Simulation summary

We ran r2SCAN meta-GGA on magnesium zirconium sulfide (Mg6ZrS8) in Fm-3m, No. 225 and found that its pressure derivative of the band gap is -21.1 meV/GPa, its calculated bandgap volume deformation potential αV is 1.43 eV, its calculated dE_g^dir/d ln V is 2.10 eV and its bulk modulus is 68.0 GPa.